Computed values

crystal, space group, theory, hole mass (along b) [m_e], hole mass (along c) [m_e], hole mass (along a) [m_e]
UPd₃Cs₂Se₆, Fmmm, r²SCAN+rVV10, 2.1, 2.8, 3.2